First-principles data

At the r2SCAN meta-GGA level, aktashite (Cu₆Hg₃As₄S₁₂) shows an elastic stiffness constant C11 of 99.7 GPa, an elastic stiffness constant C12 of 46.4 GPa, an elastic stiffness constant C13 of 38.3 GPa, an elastic stiffness constant C33 of 105 GPa, an elastic stiffness constant C44 of 21.1 GPa and an elastic stiffness constant C14 of -6.4 GPa.

According to r²SCAN+rVV10, K2ThP2 [P-3m1] has a mean atomic volume of 29.4 A^3/atom.

At the r2SCAN meta-GGA level, tetragonal MgIrAuIn [No. 99] shows a computed band-gap energy (incl. SOC) of 0.00 eV.

At the r²SCAN+U level, tetragonal CrSnAsO₆ [No. 102] shows a mh (∥ ab) of 12 mₑ and a c-axis hole mass mh,c of 12 mₑ.